DFT results

compound	space group	method	result
AgMnF5	C2/c, No. 15	r2SCAN	highest magnetic moment on any atom 2.63 Bohr magnetons; magnetization 0.36 T; absolute value of the spin polarization at EF 100 %; min(E_non-FM) − EFM 12 meV per magnetic atom
SrCeN2	R-3m, No. 166	r2SCAN	rigidity modulus 64 GPa; tensile modulus 163 GPa